Computed values

Crystal  Symmetry  Functional  Result
Cs$_{3}$Tm(PO$_{4}$)$_{2}$  P$\bar{3}$m1  r2SCAN meta-GGA  m$_{e}$* (DOS) 0.50 m_e; conduction band effective density of states N$_{c}$ at 300 K 9e+18 per cm³; gap to the next-higher conduction band 0.52 eV; effective mass of holes 5.5 m_e; DOS effective mass m*$_{DOS}$ (holes) 12 m_e; effective density of states at the valence band edge at 300 K 1.1e+21 per cm³
ZrW3Fe8  P3m1  r2SCAN meta-GGA  avg. Bader vol. (Zr) 12.8 Å3; avg. Bader vol. (W) 17.3 Å3; avg. Bader vol. (Fe) 12.0 Å3
La$_{3}$RuTe$_{2}$  I4/mmm  r2SCAN+rVV10  zz component of the Ru electric-field-gradient tensor in its principal axis system 16.4 ×10²¹ V/m²; EFG asymmetry parameter η at the Ru site 0.00; magnitude of the Ru quadrupole coupling constant 183 MHz; highest zero-field quadrupole resonance frequency of the Ru nuclei 54.9 MHz; zz component of the Te electric-field-gradient tensor in its principal axis system -2.63 ×10²¹ V/m²; EFG asymmetry parameter η at the Te site 0.00
Ni3FeSe8  C2/m  HSE06 hybrid DFT  calculated band-gap energy 0.00 eV